First-principles data

## VSe2, sheet
HSE results
remark: doubtful
maximum spin magnetic moment on a single atom: 1.382 Bohr magnetons

## Gd2LuScO6 (space group P21/c)
r²SCAN results
maximum spin magnetic moment on a single atom: 6.757 Bohr magnetons

## cesium hexaiodostannate double perovskite, Sn_{I} (q = 0), 36-atom simulation cell
HSE results
maximum spin magnetic moment on a single atom: 0.115 Bohr magnetons

## CoC2N2S2 (space group C2/m), two-dimensional crystal, 3 monolayers
r²SCANh results
maximum spin magnetic moment on a single atom: 2.357 Bohr magnetons

## scandium aluminate perovskite (space group Pnma), As_{O} (site 1 of 2), dopant: As, 4.17%
r²SCAN results
maximum spin magnetic moment on a single atom: 0.336 Bohr magnetons

## γ-sodium ferrite
GGA-PBEsol results
maximum spin magnetic moment on a single atom: 3.442 Bohr magnetons
experimental value: NaFeO2 (β, Pna21): ordered moment 4.2 μB (for Fe, 290 K)

## L12 Fe3Ge(111) slab, t_film = 6.3 Å
GGA-PBE results
maximum spin magnetic moment on a single atom: 2.344 Bohr magnetons

## Li2VAlO4 (space group Pmmn)
HSE results
maximum spin magnetic moment on a single atom: 1.464 Bohr magnetons

## MnNiCl2Br2 (space group C2/m)
LDA results
maximum spin magnetic moment on a single atom: 4.476 Bohr magnetons

## rutile manganese(II) fluoride(001) slab (space group P42/mnm), t_film = 6.6 Å
GGA-PBEsol results
remark: not the ground state; doubtful: differences from other cells or methods may come from unequal k-meshes, smearings or other settings
maximum spin magnetic moment on a single atom: 3.979 Bohr magnetons

## Na2ReI3Br3, two-dimensional crystal
GGA-PBE results
maximum spin magnetic moment on a single atom: 2.321 Bohr magnetons

## TiSiN2O (space group Cc), V_{Ti} (q = 0), 40-atom simulation cell
r²SCAN results
maximum spin magnetic moment on a single atom: 0.599 Bohr magnetons

## Al13In2GeP12As4 (space group P1)
GGA-PBE results
remark: doubtful
maximum spin magnetic moment on a single atom: 0.014 Bohr magnetons

## Hf3Fe3Pb2Ge (space group P-6)
MS2 results
maximum spin magnetic moment on a single atom: 1.752 Bohr magnetons

## MnZrO3 (space group R3c)
GGA-PBE results
maximum spin magnetic moment on a single atom: 4.348 Bohr magnetons

## CsGdCdTe3 (space group Cmcm), neutral Te interstitial, 36-atom cell
GGA-PBEsol results
maximum spin magnetic moment on a single atom: 6.906 Bohr magnetons

## willemite-II silicon nitride (space group I-43d), Ga_{Si}, dopant: Ga, 8.33%
GGA-PBE results
maximum spin magnetic moment on a single atom: 0.071 Bohr magnetons

## calcium pyroniobate (Ca2Nb2O7) (space group Fd-3m), Zr_{Nb}, 1 of 8 replaced
GGA-PBEsol results
maximum spin magnetic moment on a single atom: 0.192 Bohr magnetons

## CdCl2-type NiCl2 (space group R-3m), sheet, 1 layer
rev-vdW-DF2 results
maximum spin magnetic moment on a single atom: 1.424 Bohr magnetons

## yttrium chromite (YCrO3) (space group Pnma), (100) surface, t_film = 8.3 Å
GGA-PBEsol results
remark: not the ground state
maximum spin magnetic moment on a single atom: 2.201 Bohr magnetons

## CuNi3 (space group Pm-3m)
WC results
maximum spin magnetic moment on a single atom: 0.521 Bohr magnetons

## MnBiSbTe4 (space group R3m), two-dimensional crystal, 2 monolayers
LDA results
maximum spin magnetic moment on a single atom: 4.544 Bohr magnetons

## Cs₂PtCl₃F₃ (space group Fmm2), neutral antisite Cl on the Pt sublattice, supercell size: 36 atoms
GGA-PBEsol results
remark: doubtful: the cell's symmetry or starting geometry may have kept it from a lower structure
maximum spin magnetic moment on a single atom: 0.315 Bohr magnetons

## NiFeSb (space group R3m)
vdW-DF results
maximum spin magnetic moment on a single atom: 2.974 Bohr magnetons

## rutile-type vanadium(II) fluoride, C_{i} (q = 0), 24-atom simulation cell
GGA-PBE results
remark: doubtful
maximum spin magnetic moment on a single atom: 2.668 Bohr magnetons

## Cd8Zn8SbSe11Te4 (space group Fmm2)
PBE+D3(BJ) results
remark: doubtful
maximum spin magnetic moment on a single atom: 0.003 Bohr magnetons

## CdMnSSe(11-20) slab (space group R3m), t_film = 3.8 Å
LDA results
remark: not the ground state
maximum spin magnetic moment on a single atom: 4.594 Bohr magnetons

## GeSi5N8 (space group Pm), C substituting for N (site 3 of 8), 1 in 16
PBE+D3(BJ) results
maximum spin magnetic moment on a single atom: 0.801 Bohr magnetons

## Zr4CrN5(010) slab (space group Immm), t_film = 9.0 Å
HSE results
maximum spin magnetic moment on a single atom: 2.984 Bohr magnetons

## cobalt chromite (CoCr2O4) (space group I41/amd)
GGA-PBEsol results
maximum spin magnetic moment on a single atom: 2.703 Bohr magnetons

## Heusler Ni2MnSn(110) slab, t_film = 6.4 Å
GGA-PBE results
remark: doubtful: differences from other cells or methods may come from unequal k-meshes, smearings or other settings
maximum spin magnetic moment on a single atom: 3.750 Bohr magnetons

## Sr3CdIrO6 (space group R-3c)
GGA-PBE results
maximum spin magnetic moment on a single atom: 0.526 Bohr magnetons